When an O atom (bonded to 1 Ga and 3 Zn; 3.43 Å from the defect) at an O vacancy (charge +2; the missing O was bonded to 1 In, 1 Ga and 2 Zn; nearest metals Ga at 2.1 Å, Zn at 2.4 Å, In at 2.6 Å, Zn at 2.8 Å and In at 3.1 Å) in amorphous In-Ga-Zn oxide (In:Ga:Zn = 2:1:2) is calculated with LAK on r²SCAN geometries (remark: such values missed their lab check; a learned potential made the glass; includes a lasting rearrangement of the glass), the quadrupole coupling C_Q of ¹⁷O is 1.40 MHz.
When an O atom (bonded to 2 In and 2 Ga; 2.84 Å from the defect) at interstitial H (charge +1; as a hydroxyl; nearest metals Ga at 2.4 Å, Ga at 2.5 Å, In at 2.7 Å, Ga at 2.9 Å and Ga at 3.0 Å) in amorphous phase of In-Ga-Zn-O with 2:3:1 cation stoichiometry is calculated with r2SCAN meta-GGA (remark: such values missed their lab check; a learned potential made the glass; the sign means little, as η is near 1), the quadrupole coupling C_Q of ¹⁷O is -2.34 MHz and the field-gradient asymmetry η is 0.92.
We ran LAK on r²SCAN geometries on an O atom (bonded to 4 In; 3.51 Å from the defect) at an O vacancy holding two H (charge +2; as one H on metal and a hydroxyl; the missing O was bonded to 4 In; nearest metals In at 2.0 Å, In at 2.3 Å, In at 2.4 Å, In at 2.9 Å and In at 4.0 Å) in amorphous In2O3 (remark: such values missed their lab check; a learned potential made the glass) and found that its quadrupole coupling C_Q of ¹⁷O is 2.08 MHz.
We ran LAK on r²SCAN geometries on an O atom (bonded to 1 In and 2 Ga; 3.38 Å from the defect) at an O vacancy holding two H (charge +2; as one H on metal and a hydroxyl; the missing O was bonded to 1 In and 2 Ga; nearest metals Ga at 1.8 Å, Ga at 1.9 Å, In at 2.3 Å, Ga at 3.1 Å and Ga at 3.3 Å) in a-InGaO (In:Ga = 1:5) (remark: such values missed their lab check; a learned potential made the glass) and found that its quadrupole coupling C_Q of ¹⁷O is 5.44 MHz.
We ran HSE06 on r²SCAN geometries on an O atom (bonded to 4 Zn; 2.89 Å from the defect) at an O vacancy holding one H (charge -1; as H on metal; the missing O was bonded to 4 Zn; nearest metals Zn at 1.9 Å, Zn at 2.0 Å, Zn at 2.1 Å, Zn at 2.2 Å and Zn at 3.4 Å) in a-GaZnO (Ga:Zn = 1:5) (remark: such values missed their lab check; a learned potential made the glass; it may ionize in a larger cell; metals trap two of the electrons, and in HSE06 such forms are almost never as stable as charge +1) and found that its quadrupole coupling C_Q of ¹⁷O is 0.66 MHz.
When an O atom (neighbours In at 2.03 Å (which has 5 O), In at 2.08 Å (3 O), In at 2.09 Å (5 O); 2.55 Å from the defect) at an O vacancy (charge 0; the missing O was bonded to 3 In; nearest metals In at 1.5 Å, In at 2.2 Å, In at 2.6 Å, In at 3.5 Å and Zn at 3.5 Å) in amorphous In-Ga-Zn oxide (In:Ga:Zn = 5:1:6) is calculated with LAK on r²SCAN geometries (remark: such values missed their lab check; a learned potential made the glass; includes a lasting rearrangement of the glass), the quadrupole coupling C_Q of ¹⁷O is 5.68 MHz and the field-gradient asymmetry η is 0.38.
When an O atom (bonded to 3 Ga; 2.58 Å from the defect) at an O vacancy (charge +2; the missing O was bonded to 3 Ga; nearest metals Ga at 1.9 Å, Ga at 2.2 Å, Ga at 2.3 Å, Ga at 3.0 Å and Ga at 3.5 Å) in a-GaZnO (Ga:Zn = 5:1) is calculated with r2SCAN meta-GGA (remark: such values missed their lab check; a learned potential made the glass), the quadrupole coupling C_Q of ¹⁷O is 4.72 MHz and the field-gradient asymmetry η is 0.04.
We ran HSE06 on r²SCAN geometries on an O atom (bonded to 1 In, 1 Ga and 1 Zn; 2.76 Å from the defect) at an O vacancy with one H 3.6 Å away (charge -1; as H on metal; the missing O was bonded to 2 In and 1 Ga; the metals nearest to the vacant site are Zn at 1.5 Å, In at 1.9 Å, Zn at 2.1 Å, Zn at 2.6 Å and Ga at 3.0 Å) in InGaZnO<sub>4</sub> quenched into the amorphous state at 270 K ps⁻¹ (remark: such values missed their lab check; a learned potential made the glass; metals trap two of the electrons, and in HSE06 such forms are almost never as stable as charge +1; includes a lasting rearrangement of the glass) and found that its quadrupole coupling C_Q of ¹⁷O is 6.37 MHz.
When an O atom (bonded to 4 In; 3.22 Å from the defect) at interstitial H (charge -1; as a hydroxyl; nearest metals Zn at 2.4 Å, Zn at 2.4 Å, Zn at 2.5 Å, In at 2.5 Å and In at 3.1 Å) in a-InZnO (In:Zn = 5:1) is calculated with LAK on r²SCAN geometries (remark: such values missed their lab check; a learned potential made the glass; metals trap two of the electrons, and in HSE06 such forms are almost never as stable as charge +1; includes a lasting rearrangement of the glass), the quadrupole coupling C_Q of ¹⁷O is 1.28 MHz.
We ran HSE06 on r²SCAN geometries on an O atom (bonded to 1 Ga and 2 Zn; to 1 Ga and 3 Zn without the defect; 3.34 Å from the defect) at an O vacancy (charge +2; the missing O was bonded to 1 In, 2 Ga and 1 Zn; nearest metals Ga at 2.1 Å, Ga at 2.3 Å, In at 2.7 Å, Ga at 3.0 Å and Zn at 3.0 Å) in amorphous phase of In-Ga-Zn-O with 2:1:1 cation stoichiometry (remark: such values missed their lab check; a learned potential made the glass; includes a lasting rearrangement of the glass) and found that its quadrupole coupling C_Q of ¹⁷O is 5.65 MHz.
When an O atom (bonded to 3 In and 1 Zn at 2.08 to 2.36 Å) in amorphous In-Ga-Zn oxide (In:Ga:Zn = 3:2:1) (defect-free, quenched sample 5) is calculated with HSE06 on r²SCAN geometries (remark: such values missed their lab check; a learned potential made the glass), the quadrupole coupling C_Q of ¹⁷O is 3.81 MHz.
When an O atom (bonded to 1 Ga and 2 Zn; 3.89 Å from the defect) at interstitial H (charge +1; as a hydroxyl; nearest metals Zn at 2.3 Å, Zn at 2.3 Å, Ga at 2.4 Å, Zn at 2.5 Å and Ga at 3.0 Å) in a-GaZnO (Ga:Zn = 1:1) is calculated with LAK on r²SCAN geometries (remark: such values missed their lab check; a learned potential made the glass), the quadrupole coupling C_Q of ¹⁷O is 3.53 MHz.
When an O atom (bonded to 4 Zn; 3.30 Å from the defect) at interstitial H (charge +1; as a hydroxyl; nearest metals Zn at 2.3 Å, Zn at 2.4 Å, Zn at 2.6 Å, Zn at 2.7 Å and Zn at 2.8 Å) in amorphous In-Zn oxide (In:Zn = 1:5) is calculated with HSE06 on r²SCAN geometries (remark: such values missed their lab check; a learned potential made the glass; includes a lasting rearrangement of the glass), the quadrupole coupling C_Q of ¹⁷O is -2.24 MHz.
When an O atom (neighbours In at 2.03 Å (which has 5 O), Ga at 2.08 Å (5 O), In at 2.26 Å (6 O), In at 2.33 Å (6 O); 2.65 Å from the defect) at an O vacancy holding one H (charge -1; as H on metal; the missing O was bonded to 2 In and 1 Ga; nearest metals Ga at 1.8 Å, In at 2.0 Å, In at 2.4 Å, In at 3.4 Å and In at 3.5 Å) in a-InGaO (In:Ga = 2:1) is calculated with r2SCAN meta-GGA (remark: such values missed their lab check; a learned potential made the glass; it may ionize in a larger cell; metals trap two of the electrons, and in HSE06 such forms are almost never as stable as charge +1; includes a lasting rearrangement of the glass), the quadrupole coupling C_Q of ¹⁷O is 4.19 MHz and the field-gradient asymmetry η is 0.04.
When an O atom (bonded to 1 In and 2 Ga; 2.75 Å from the defect) at interstitial H (charge -1; as a hydroxyl; nearest metals Ga at 2.4 Å, In at 2.6 Å, Ga at 2.7 Å, Ga at 2.8 Å and Ga at 3.1 Å) in a-InGaO (In:Ga = 1:2) is calculated with r2SCAN meta-GGA (remark: such values missed their lab check; a learned potential made the glass; metals trap two of the electrons, and in HSE06 such forms are almost never as stable as charge +1; includes a lasting rearrangement of the glass), the quadrupole coupling C_Q of ¹⁷O is 5.18 MHz and the field-gradient asymmetry η is 0.26.
When an O atom (bonded to 2 In and 2 Ga; 2.81 Å from the defect) at interstitial H (charge -1; as H on metal; nearest metals Ga at 1.5 Å, Ga at 1.7 Å, Ga at 2.9 Å, In at 3.0 Å and In at 3.3 Å) in a-InGaO (In:Ga = 1:1) is calculated with r2SCAN meta-GGA (remark: such values missed their lab check; a learned potential made the glass; usually not the lowest form at this charge), the quadrupole coupling C_Q of ¹⁷O is 2.56 MHz and the field-gradient asymmetry η is 0.82.
We ran HSE06 on r²SCAN geometries on an O atom (bonded to 1 Ga and 2 Zn; 3.26 Å from the defect) at an O vacancy (charge 0; the missing O was bonded to 4 Zn; nearest metals Zn at 1.6 Å, Zn at 1.8 Å, Zn at 1.8 Å, Zn at 2.9 Å and Zn at 3.1 Å) in amorphous In-Ga-Zn oxide (In:Ga:Zn = 1:3:6) (remark: such values missed their lab check; a learned potential made the glass) and found that its quadrupole coupling C_Q of ¹⁷O is 2.94 MHz.
When an O atom (bonded to 1 In and 2 Ga at 1.82 to 2.30 Å) in amorphous phase of In-Ga-Zn-O with 3:1:1 cation stoichiometry (undefected host, quenched structure no. 6) is calculated with r2SCAN meta-GGA (remark: such values missed their lab check; a learned potential made the glass), the quadrupole coupling C_Q of ¹⁷O is 5.22 MHz and the field-gradient asymmetry η is 0.65.
When an O atom (bonded to 4 Zn at 1.90 to 2.07 Å) in amorphous Ga-Zn oxide (Ga:Zn = 1:2) (defect-free, quenched sample 6) is calculated with HSE06 on r²SCAN geometries (remark: such values missed their lab check; a learned potential made the glass), the quadrupole coupling C_Q of ¹⁷O is 1.54 MHz.
When an O atom (bonded to 2 In and 1 Zn; 2.10 Å from the defect) at interstitial H (charge -1; as a hydroxyl; nearest metals Zn at 2.4 Å, Zn at 2.5 Å, Zn at 2.5 Å, Zn at 2.6 Å and In at 3.0 Å) in a-InZnO (In:Zn = 2:1) is calculated with LAK on r²SCAN geometries (remark: such values missed their lab check; a learned potential made the glass; it may ionize in a larger cell; metals trap two of the electrons, and in HSE06 such forms are almost never as stable as charge +1), the quadrupole coupling C_Q of ¹⁷O is 3.94 MHz.
We ran HSE06 on r²SCAN geometries on an O atom (bonded to 3 Ga; to 4 Ga without the defect; 3.39 Å from the defect) at an O vacancy (charge 0; the missing O was bonded to 2 Ga; nearest metals Ga at 1.4 Å, Ga at 1.6 Å, Ga at 2.7 Å, Ga at 3.6 Å and Ga at 3.6 Å) in a-Ga<sub>2</sub>O<sub>3</sub> (remark: such values missed their lab check; a learned potential made the glass) and found that its quadrupole coupling C_Q of ¹⁷O is 4.74 MHz.
When an O atom (bonded to 2 Ga and 2 Zn; to 2 Ga and 1 Zn without the defect; 2.80 Å from the defect) at an O vacancy with one H 3.8 Å away (charge -1; as H on metal; the missing O was bonded to 1 In, 1 Ga and 2 Zn; the metals nearest to the vacant site are Zn at 1.6 Å, In at 1.6 Å, Zn at 2.1 Å, Zn at 2.4 Å and Ga at 2.9 Å) in amorphous phase of In-Ga-Zn-O with 1:1:4 cation stoichiometry is calculated with LAK on r²SCAN geometries (remark: such values missed their lab check; a learned potential made the glass; it may ionize in a larger cell; metals trap two of the electrons, and in HSE06 such forms are almost never as stable as charge +1), the quadrupole coupling C_Q of ¹⁷O is 3.20 MHz.
When an O atom (bonded to 2 In, 1 Ga and 1 Zn; 3.84 Å from the defect) at an O vacancy holding one H (charge -1; as H on metal; the missing O was bonded to 1 In and 3 Zn; nearest metals Zn at 1.7 Å, Zn at 1.9 Å, In at 2.0 Å, Zn at 2.1 Å and Zn at 3.3 Å) in amorphous phase of In-Ga-Zn-O with 3:1:2 cation stoichiometry is calculated with r2SCAN meta-GGA (remark: such values missed their lab check; a learned potential made the glass; it may ionize in a larger cell; metals trap two of the electrons, and in HSE06 such forms are almost never as stable as charge +1), the quadrupole coupling C_Q of ¹⁷O is 2.87 MHz and the field-gradient asymmetry η is 0.27.
We ran HSE06 on r²SCAN geometries on an O atom (bonded to 2 In and 2 Ga at 2.01 to 2.34 Å) in amorphous In-Ga-Zn oxide (In:Ga:Zn = 1:2:1) (defect-free, quenched sample 7) (remark: such values missed their lab check; a learned potential made the glass; the sign means little, as η is near 1) and found that its quadrupole coupling C_Q of ¹⁷O is -1.83 MHz.
When an O atom (bonded to 3 In and 1 Ga; 2.26 Å from the defect) at interstitial H (charge -1; as a hydroxyl; nearest metals In at 2.4 Å, Ga at 2.6 Å, In at 2.6 Å, In at 2.7 Å and In at 2.8 Å) in a-InGaO (In:Ga = 3:1) is calculated with LAK on r²SCAN geometries (remark: such values missed their lab check; a learned potential made the glass; it may ionize in a larger cell; metals trap two of the electrons, and in HSE06 such forms are almost never as stable as charge +1), the quadrupole coupling C_Q of ¹⁷O is -1.45 MHz.
When an O atom (bonded to 2 In and 2 Zn; 3.25 Å from the defect) at interstitial H (charge -1; as a hydroxyl; nearest metals Ga at 2.3 Å, Zn at 2.4 Å, In at 2.7 Å, Zn at 2.8 Å and In at 2.9 Å) in amorphous phase of In-Ga-Zn-O with 5:1:3 cation stoichiometry is calculated with r2SCAN meta-GGA (remark: such values missed their lab check; a learned potential made the glass; it may ionize in a larger cell; metals trap two of the electrons, and in HSE06 such forms are almost never as stable as charge +1; includes a lasting rearrangement of the glass), the quadrupole coupling C_Q of ¹⁷O is -2.77 MHz and the field-gradient asymmetry η is 0.70.
When an O atom (bonded to 3 In and 1 Zn; 2.82 Å from the defect) at interstitial H (charge +1; as a hydroxyl; nearest metals Zn at 2.3 Å, Zn at 2.4 Å, In at 2.5 Å, Zn at 2.5 Å and Zn at 2.6 Å) in a-InZnO (In:Zn = 1:2) is calculated with HSE06 on r²SCAN geometries (remark: such values missed their lab check; a learned potential made the glass), the quadrupole coupling C_Q of ¹⁷O is -2.09 MHz.
When an O atom (bonded to 4 In; 3.81 Å from the defect) (the lower in coupling of 2 such) at an O vacancy holding one H (charge -1; as H on metal; the missing O was bonded to 1 In and 2 Ga; nearest metals Ga at 1.6 Å, In at 1.7 Å, Ga at 2.1 Å, In at 3.5 Å and In at 3.6 Å) in amorphous phase of In-Ga-Zn-O with 4:1:1 cation stoichiometry is calculated with LAK on r²SCAN geometries (remark: such values missed their lab check; a learned potential made the glass; it may ionize in a larger cell; metals trap two of the electrons, and in HSE06 such forms are almost never as stable as charge +1), the quadrupole coupling C_Q of ¹⁷O is -1.76 MHz.
When an O atom (bonded to 1 Ga and 2 Zn; 2.82 Å from the defect) (the lower in coupling of 2 such) at an O vacancy holding two H (charge 0; as two H on metals; the missing O was bonded to 2 Ga and 1 Zn; nearest metals Ga at 2.0 Å, Zn at 2.0 Å, Ga at 2.3 Å, Ga at 3.2 Å and Ga at 3.2 Å) in a-GaZnO (Ga:Zn = 2:1) is calculated with HSE06 on r²SCAN geometries (remark: such values missed their lab check; a learned potential made the glass), the quadrupole coupling C_Q of ¹⁷O is 5.50 MHz.
We ran r2SCAN meta-GGA on an O atom (bonded to 3 In and 1 Zn; 2.75 Å from the defect) at interstitial H (charge -1; as H on metal; nearest metals In at 1.9 Å, In at 2.0 Å, In at 3.0 Å, Zn at 3.5 Å and Zn at 3.6 Å) in amorphous phase of In-Ga-Zn-O with 2:1:3 cation stoichiometry (remark: such values missed their lab check; a learned potential made the glass; usually not the lowest form at this charge; includes a lasting rearrangement of the glass; the sign means little, as η is near 1) and found that its quadrupole coupling C_Q of ¹⁷O is -4.52 MHz and its field-gradient asymmetry η is 0.93.
We ran r2SCAN meta-GGA on an O atom (bonded to 3 In and 1 Zn; 3.08 Å from the defect) at interstitial H (charge +1; as a hydroxyl; nearest metals Zn at 2.4 Å, Zn at 2.5 Å, In at 2.6 Å, In at 2.9 Å and Zn at 2.9 Å) in a-InZnO (In:Zn = 1:3) (remark: such values missed their lab check; a learned potential made the glass; includes a lasting rearrangement of the glass) and found that its quadrupole coupling C_Q of ¹⁷O is 2.37 MHz and its field-gradient asymmetry η is 0.76.